Calculated properties

AuKSe2 (space group P4/mbm, tetragonal) by HSE06 -> E_f -0.6 eV per atom
Rb2CsOCl (space group I4/mcm, tetragonal) by HSE06 -> E_f -1.3 eV per atom
W2FeNaO8 (space group P2/c, monoclinic) by r²SCAN+U -> E_f -2.1 eV per atom
Os2TaIn (space group Fm-3m) by r2SCAN -> E_f -0.1 eV per atom
Pd4Y3Si4 (space group Immm, orthorhombic) by r2SCAN -> E_f -1.0 eV per atom
NbScEu2O6 (space group C2/m, monoclinic) by r2SCAN -> E_f -3.4 eV per atom
NbON (space group P4/nmm, tetragonal) by r²SCAN+rVV10 -> E_f -1.8 eV per atom
Rh2FeHf (space group Fm-3m, cubic) by r2SCAN -> E_f -0.6 eV per atom
RbPdCrF6 (space group Imma) by r2SCAN -> E_f -2.6 eV per atom
Fe2CuRbO4 (space group P21, monoclinic) by r2SCAN -> E_f -1.5 eV per atom
distorted rutile CrF2 (space group P21/c, monoclinic) by PBE+U -> E_f -2.9 eV per atom [measured: formation enthalpy -778 kJ/mol (298 K)]
La2SrSi2O8 (space group R-3m, rhombohedral) by r2SCAN -> E_f -3.5 eV per atom
PtPdEu (space group Cmcm, orthorhombic) by r2SCAN -> E_f -0.9 eV per atom
BC2N (space group Pm, monoclinic) by r²SCAN+rVV10 -> E_f -0.5 eV per atom
Mn4NBr5 (space group P-1) by r²SCAN+U+rVV10 -> E_f -1.0 eV per atom
CuMnO3 (space group Im-3) by r2SCAN -> E_f -1.2 eV per atom